Computed values

Q: What does PBEsol at r2SCAN's lattice give for the vacancy-nitrogen pair (V_In–N_P) in zinc-blende InP (space group F-43m, #216) (trigonal C_3v center, charge q = -3)?
A: The mean bond length d_N–In from the defect N to its 3 nearest In atoms (64-atom host supercell, 1×1×1 k-mesh) is 2.116 angstrom.